DFT results

When monoclinic Na2CaZn2S4 (C2/m) is calculated with r²SCAN, the minimum zinc–sulfur bond distance d_min is 2.26 Å, the minimum calcium–sulfur bond distance d_min is 2.79 Å and the minimum sodium–sulfur bond distance d_min is 2.83 Å.
We ran r²SCAN on tetragonal Ca2Pd3AlSi4 (P-4m2) and found that its minimum palladium–silicon bond distance d_min is 2.43 Å, its minimum aluminum–silicon bond distance d_min is 2.54 Å and its minimum calcium–silicon bond distance d_min is 3.11 Å.
We ran r²SCAN on orthorhombic ordered Ba0.5Ca0.5Ga (Pnma) and found that its smallest gallium–gallium separation d_min is 2.54 Å, its minimum calcium–gallium bond distance d_min is 3.06 Å and its minimum barium–gallium bond distance d_min is 3.50 Å.
When monoclinic CsRb2Cu2Cl6 (C2/m) is calculated with r2SCAN+U+rVV10, the minimum copper–chlorine bond distance d_min is 2.23 Å, the minimum rubidium–chlorine bond distance d_min is 3.25 Å and the minimum cesium–chlorine bond distance d_min is 3.46 Å.
We ran r2SCAN+rVV10 on monoclinic C5H6FN3O3 (P2_1/m) and found that its minimum hydrogen–nitrogen bond distance d_min is 1.02 Å, its minimum carbon–hydrogen bond distance d_min is 1.08 Å, its minimum carbon–oxygen bond distance d_min is 1.23 Å and its minimum carbon–fluorine bond distance d_min is 1.34 Å.
We ran r2SCAN+U on V2(PO4)3 (P-1) and found that its minimum phosphorus–oxygen bond distance d_min is 1.51 Å and its minimum vanadium–oxygen bond distance d_min is 1.81 Å.
We ran r²SCAN on YTiFe4 (F-43m) and found that its smallest iron–iron separation d_min is 2.52 Å, its minimum titanium–iron bond distance d_min is 2.95 Å and its minimum yttrium–iron bond distance d_min is 2.95 Å.
When La2MgIn3 (Fmmm) is calculated with r²SCAN, the minimum magnesium–indium bond distance d_min is 2.86 Å and the minimum lanthanum–indium bond distance d_min is 3.48 Å.
When orthorhombic Pd3BiSb2 (Cmcm) is calculated with r²SCAN, the minimum palladium–antimony bond distance d_min is 2.73 Å and the minimum palladium–bismuth bond distance d_min is 2.84 Å.
When tetragonal Sc2MgBi (P4/mmm) is calculated with r²SCAN, the smallest scandium–scandium separation d_min is 3.04 Å, the minimum scandium–bismuth bond distance d_min is 3.14 Å and the minimum magnesium–bismuth bond distance d_min is 3.16 Å.
We ran r²SCAN on tetragonal Co3Pd (I4/mmm) and found that its smallest cobalt–cobalt separation d_min is 2.56 Å and its minimum cobalt–palladium bond distance d_min is 2.56 Å.
We ran r2SCAN+U on LiVMoF6 (P-31c) and found that its minimum lithium–fluorine bond distance d_min is 2.01 Å, its minimum vanadium–fluorine bond distance d_min is 2.07 Å and its minimum molybdenum–fluorine bond distance d_min is 2.08 Å.
When tetragonal MgRh4Zn2Si (P4/mmm) is calculated with r²SCAN, the minimum rhodium–silicon bond distance d_min is 2.53 Å, the minimum rhodium–zinc bond distance d_min is 2.53 Å and the minimum magnesium–rhodium bond distance d_min is 2.64 Å.
When rhombohedral UIBrF (R3m) is calculated with r2SCAN+rVV10, the minimum uranium–fluorine bond distance d_min is 2.43 Å, the minimum bromine–fluorine bond distance d_min is 3.09 Å and the minimum uranium–iodine bond distance d_min is 3.29 Å.
When triclinic C10H16I2N4S2Zn (P-1) is calculated with r2SCAN+rVV10, the minimum hydrogen–carbon bond distance d_min is 1.08 Å, the minimum nitrogen–carbon bond distance d_min is 1.34 Å, the minimum carbon–sulfur bond distance d_min is 1.73 Å, the minimum nitrogen–zinc bond distance d_min is 2.00 Å and the minimum zinc–iodine bond distance d_min is 2.58 Å.
We ran r2SCAN+rVV10 on triclinic C10H12ClCuNO4 (P-1) and found that its minimum hydrogen–carbon bond distance d_min is 1.08 Å, its minimum carbon–oxygen bond distance d_min is 1.26 Å, its minimum nitrogen–carbon bond distance d_min is 1.34 Å, its minimum carbon–chlorine bond distance d_min is 1.81 Å and its minimum copper–oxygen bond distance d_min is 1.96 Å.
When trigonal AcGeSbO6 (P-31c) is calculated with r²SCAN, the minimum germanium–oxygen bond distance d_min is 1.91 Å, the minimum antimony–oxygen bond distance d_min is 1.99 Å and the minimum actinium–oxygen bond distance d_min is 2.54 Å.
We ran r²SCAN on Zr2TiNiPd3As4 (Pm) and found that its minimum nickel–arsenic bond distance d_min is 2.34 Å, its minimum palladium–arsenic bond distance d_min is 2.42 Å, its minimum titanium–arsenic bond distance d_min is 2.64 Å and its minimum zirconium–arsenic bond distance d_min is 2.65 Å.
We ran r²SCAN on hexagonal Ca3CrN3 (P6_3/m) and found that its minimum chromium–nitrogen bond distance d_min is 1.72 Å and its minimum calcium–nitrogen bond distance d_min is 2.50 Å.
When rhombohedral YMgNi4Sn2 (R-3m) is calculated with r²SCAN, the minimum magnesium–nickel bond distance d_min is 2.45 Å, the minimum nickel–tin bond distance d_min is 2.56 Å and the minimum yttrium–nickel bond distance d_min is 2.92 Å.
When rhombohedral Y8Ge3Te4S (R-3m) is calculated with r2SCAN+rVV10, the minimum yttrium–germanium bond distance d_min is 2.85 Å, the minimum yttrium–sulfur bond distance d_min is 2.88 Å and the minimum yttrium–tellurium bond distance d_min is 3.11 Å.
We ran r²SCAN on tetragonal Sc4Mg3Pt (P4/mmm) and found that its minimum scandium–platinum bond distance d_min is 2.86 Å and its minimum scandium–magnesium bond distance d_min is 3.08 Å.
We ran r2SCAN+U on monoclinic ZnVSi2O6 (C2/c) and found that its minimum silicon–oxygen bond distance d_min is 1.61 Å, its minimum zinc–oxygen bond distance d_min is 1.92 Å and its minimum vanadium–oxygen bond distance d_min is 2.12 Å.
When rhombohedral Ba(PF6)Cl (R3m) is calculated with r²SCAN, the minimum phosphorus–fluorine bond distance d_min is 1.61 Å, the minimum barium–fluorine bond distance d_min is 2.73 Å and the minimum barium–chlorine bond distance d_min is 3.10 Å.
When monoclinic C10H18O2 (C2) is calculated with r2SCAN+rVV10, the minimum hydrogen–oxygen bond distance d_min is 0.99 Å, the minimum carbon–hydrogen bond distance d_min is 1.09 Å and the smallest carbon–carbon separation d_min is 1.34 Å.
When monoclinic Rb2Ce3O6 (C2/m) is calculated with r2SCAN+U, the minimum cerium–oxygen bond distance d_min is 2.31 Å and the minimum rubidium–oxygen bond distance d_min is 3.01 Å.
We ran r²SCAN on tetragonal Ca2Ir4InGe3 (P-4m2) and found that its minimum iridium–germanium bond distance d_min is 2.43 Å, its minimum iridium–indium bond distance d_min is 2.61 Å and its minimum calcium–iridium bond distance d_min is 3.21 Å.
When MgNi(OH)2Cl2 (P3m1) is calculated with r2SCAN+U+rVV10, the minimum oxygen–hydrogen bond distance d_min is 0.97 Å, the minimum magnesium–oxygen bond distance d_min is 2.08 Å, the minimum nickel–oxygen bond distance d_min is 2.09 Å, the minimum nickel–chlorine bond distance d_min is 2.43 Å and the minimum magnesium–chlorine bond distance d_min is 2.51 Å.
We ran r²SCAN on tetragonal Ba2PtAu3In4 (P-4m2) and found that its minimum gold–indium bond distance d_min is 2.74 Å, its minimum platinum–indium bond distance d_min is 2.74 Å and its minimum barium–platinum bond distance d_min is 3.58 Å.
When tetragonal ordered Mg0.5Zn0.5Hf0.5Zr0.5 (P4mm) is calculated with r²SCAN, the minimum magnesium–zinc bond distance d_min is 2.80 Å, the minimum zirconium–zinc bond distance d_min is 2.94 Å and the smallest hafnium–hafnium separation d_min is 3.13 Å.
When orthorhombic Ca2AgN (Cmcm) is calculated with r²SCAN, the minimum calcium–nitrogen bond distance d_min is 2.38 Å and the smallest silver–silver separation d_min is 2.83 Å.
We ran r²SCAN on cubic Nb11W5 (Pm-3m) and found that its minimum niobium–tungsten bond distance d_min is 2.80 Å and its smallest niobium–niobium separation d_min is 2.82 Å.